Computed values

r2SCAN+U run on monoclinic Na3PuI6 (space group C2, monoclinic) finished: magnitude of m_s(Pu) with SOC = 4.76 μ_B, total spin magnetic moment with spin-orbit coupling = 4.86 μB per formula unit
r²SCAN run on orthorhombic NiIr3 (space group Cmmm, orthorhombic) finished: magnitude of m_s(Ni) with SOC = 1.02 μ_B, total spin magnetic moment with spin-orbit coupling = 2.04 μB per formula unit
r²SCAN run on cubic Eu2IrH6 (space group Fm-3m, cubic) finished: magnitude of m_s(Eu) with SOC = 6.77 μ_B, total spin magnetic moment with spin-orbit coupling = 14.11 μB per formula unit
r²SCAN run on orthorhombic ScAmSe3 (space group Cmcm, orthorhombic) finished: magnitude of m_s(Am) with SOC = 5.85 μ_B, total spin magnetic moment with spin-orbit coupling = 5.87 μB per formula unit
r2SCAN+U run on trigonal CaPbCoF6 (space group P-31c, trigonal) finished: magnitude of m_s(Co) with SOC = 2.65 μ_B
r²SCAN run on cubic Ba2YHfO6 (space group Fm-3m, cubic) finished: magnitude of m_s(O) with SOC = 0.17 μ_B, total spin magnetic moment with spin-orbit coupling = 0.99 μB per formula unit
r²SCAN run on orthorhombic Ni2IrSi (space group Fmmm, orthorhombic) finished: magnitude of m_s(Ni) with SOC = 0.37 μ_B, magnitude of m_s(Ir) with SOC = 0.16 μ_B, total spin magnetic moment with spin-orbit coupling = 0.81 μB per formula unit
r2SCAN+rVV10 run on PaSb2 (space group P4/nmm) finished: magnitude of m_s(Pa) with SOC = 0.00 μ_B
r²SCAN run on monoclinic Tl2Cu2MnS4 (space group C2/m, monoclinic) finished: magnitude of m_s(Mn) with SOC = 3.72 μ_B, total spin magnetic moment with spin-orbit coupling = 3.63 μB per formula unit
r²SCAN run on tetragonal RuPd3Pt12 (space group P4/mmm, tetragonal) finished: magnitude of m_s(Ru) with SOC = 1.17 μ_B, magnitude of m_s(Pd) with SOC = 0.06 μ_B, total spin magnetic moment with spin-orbit coupling = 2.64 μB per formula unit
r²SCAN run on Co4Ir5 (space group Immm) finished: magnitude of m_s(Co) with SOC = 1.91 μ_B
r²SCAN run on tetragonal Fe6RhIr (space group P4/mmm, tetragonal) finished: magnitude of m_s(Rh) with SOC = 0.98 μ_B, magnitude of m_s(Ir) with SOC = 0.78 μ_B, total spin magnetic moment with spin-orbit coupling = 19.10 μB per formula unit
r²SCAN run on cubic YbCr2Al20 (space group Fd-3m, cubic) finished: magnitude of m_s(Cr) with SOC = 1.70 μ_B, total spin magnetic moment with spin-orbit coupling = 3.26 μB per formula unit
r2SCAN+U run on orthorhombic CdCoSnO4 (space group Imma, orthorhombic) finished: magnitude of m_s(Co) with SOC = 2.62 μ_B
r2SCAN+rVV10 run on monoclinic Na2Ag2PuTe4 (space group C2/m, monoclinic) finished: magnitude of m_s(Pu) with SOC = 4.51 μ_B
r²SCAN run on Ta2MoCo (space group Fm-3m) finished: magnitude of m_s(Co) with SOC = 1.41 μ_B, total spin magnetic moment with spin-orbit coupling = 1.05 μB per formula unit